First-principles data

* c-C(CF3)CHC(CF3)OSiO/Ir(211): rev-vdW-DF2 shortest C–Ir bond length between adsorbate and surface 2.10 angstrom, shortest Si–Ir bond length between adsorbate and surface 2.29 angstrom, longest intra-adsorbate F-C bond length 1.36 angstrom, r_max(C–C), adsorbate-internal bonds 1.53 angstrom, d_C–O of the adsorbed species 1.39 angstrom, d_O–Si of the adsorbed species 1.70 angstrom